Simulation summary

Ir in place of one Mo atom 1.4 Å below the Mo(100) surface by rev-vdW-DF2 -> height of the iridium atom over the uppermost atoms of the pristine surface -1.28 Å, shift of Ir from its lattice site 0.30 Å, nearest-neighbor Ir–Mo distance 2.59 Å, partial charge on Ir from Bader analysis -1.12 e, largest host-lattice atomic displacement u_max 0.16 Å
one iridium atom incorporated on the aluminum sublattice of CoAl at 2.1 Å below the Al/Co-terminated (110) face by rev-vdW-DF2 (remark: magnetic, but relaxed without spin) -> height of the iridium atom over the uppermost atoms of the pristine surface -2.03 Å, shift of Ir from its lattice site 0.09 Å, nearest-neighbor Ir–Co distance 2.43 Å, nearest-neighbor Ir–Al distance 2.82 Å, partial charge on Ir from Bader analysis -1.09 e, largest host-lattice atomic displacement u_max 0.12 Å
one iridium atom incorporated on the molybdenum sublattice of Mo3Si at 1.5 Å below the silicon-terminated (110) face by rev-vdW-DF2 -> height of the iridium atom over the uppermost atoms of the pristine surface -1.61 Å, shift of Ir from its lattice site 0.08 Å, nearest-neighbor Ir–Mo distance 2.50 Å, nearest-neighbor Ir–Si distance 2.67 Å, partial charge on Ir from Bader analysis -1.05 e, largest host-lattice atomic displacement u_max 0.07 Å